HSE03 gives Cd6Te5Se (space group I222) (remark: doubtful: it includes the strain energy of another functional's geometry) a ΔE_mix vs. P3121 CdTe and P3121 CdSe of 5.967 meV per atom.